[HSE06] MnZn3Te4 (P-42m): calculated widest DOS gap near the Fermi level EF = 2.245 eV, calculated HOMO-LUMO gap = 2.245 eV, largest single-site spin moment (m_max) = 4.608 μB
[LDA] Ge7Si4C (Cm), neutral H interstitial, 36-atom cell, from the pure elements (remark: doubtful: it includes the strain energy of another functional's geometry): formation energy = -1.2 eV
[PBEsol] BaSrCu2S2F2 (P4mm), neutral F vacancy, periodic cell with 32 atoms (remark: doubtful): net spin magnetic moment per cell = 0.926 μB
[r2SCAN] Sc5Cu5O13 (P1), Y dopant on a Sc site (site 3 of 5), x_Y = 10% (remark: doubtful): calculated HOMO-LUMO gap = 0.059 eV
[r2SCAN] Ba8Au2P(110) slab (C2/m), 15.9 Å slab: WF = 2.2 eV
[MACE-MPA-0 (machine-learned potential)] Ca3InN3 (P63/m), neutral Ca vacancy, 28-atom cell, from the pure elements: formation energy = 3.5 eV
[HSE06] Mg3Cd3SSe5 (Cm), Bi dopant on a Mg site (site 2 of 3), site fraction 1/9 (remark: doubtful: it includes the strain energy of another functional's geometry): ΔE_sub = 3.8 eV
[PBEsol] PdAuSnSb(11-20) slab (P3m1), 6.3 Å slab: E_surf = 0.9 J/m²
[HSE06] K2NiF4-type Ca2SiO4 (I4/mmm), Ru substituting for Ca, 1 in 10 (remark: doubtful: it includes the strain energy of another functional's geometry): ΔE_sub = 7.2 eV
[PBEsol+SOC] RuRh2Co2 (P3m1): N(E) within ~0.4 eV of EF = 1.281 states/eV per atom, largest single-site spin moment (m_max) = 1.723 μB, maximum on-site orbital magnetic moment (absolute value) = 0.098 μB
[HSE06] SrInClBr2(010) slab (P21/m), 9.4 Å slab: calculated minimum direct band gap = 4.277 eV
[SevenNet-0 (machine-learned potential)] CoVS3 (P21/m): isotropic shear modulus μ (Hill approximation) = 33.46 GPa, E_VRH = 85.15 GPa, Poisson's ratio from the Hill-averaged bulk and shear moduli = 0.272, longitudinal wave speed cL in a polycrystal = 4.862 km/s, vt (polycrystal) = 2.720 km/s, θD from the mean sound velocity = 364.4 K
[HSE06] rutile SnO2 (P42/mnm), Mo dopant on a Sn site, site fraction 1/8 (remark: doubtful: it includes the strain energy of another functional's geometry): ΔE_sub = -0.3 eV
[HSE06] SrCuSn2, film with its surfaces parallel to the (001) planes, ≈9 Å thick, Sn → Pb substitution at the outermost Sn sites: WF = 3.9 eV
[r2SCAN] AgTeI (C2/m) (remark: doubtful): CBM effective mass = 0.25 m_0
[PBEsol] NbAu2 (I4/mmm), neutral Au-on-Nb antisite, 27-atom cell: N(E) within ~0.4 eV of EF = 0.666 states/eV per atom
[PBEsol] Y2NiGe3 (P6/mmm): heat of formation = -0.8 eV atom⁻¹
[HISS] NiV2S4 (P-1), Ti dopant on a vanadium site, site fraction 1/10: N(E) within ~0.4 eV of EF = 0.142 states/eV per atom
[HISS] YbCuPbSe3 (Cmcm): N(E) within ~0.4 eV of EF = 0.575 states/eV per atom
[r2SCAN] MnPt3O8, Sb substituting for Pt in a sheet, 1 in 9: a-axis lattice constant = 6.124 angstrom, thickness d from the bottommost to the topmost atom = 1.978 angstrom, average distance from the dopant site to its 6 nearest neighbors = 2.017 angstrom, change in the in-plane area per atom = 0.935 %
[SevenNet-0 (machine-learned potential)] ScPd6Sn2 (P-62m): isotropic shear modulus μ (Hill approximation) = 22.54 GPa, E_VRH = 63.95 GPa, c11 = 187.1 GPa, c12 = 137.6 GPa, c13 = 108.6 GPa, c33 = 135.2 GPa
[PBEsol] Y5In3 (C2/c) (remark: doubtful: the average over energy may be far from the value at the Fermi level itself, and can even change the other way): N(E) within ~0.4 eV of EF = 0.995 states/eV per atom
[HSE06] Zr6MoAg(100) slab (C2/m), 7.0 Å slab: N(E) within ~0.2 eV of EF = 0.751 states/eV per atom
[r2SCAN] BaAu2In (R-3m), neutral In interstitial, 32-atom cell: N(E) within ~0.4 eV of EF = 0.532 states/eV per atom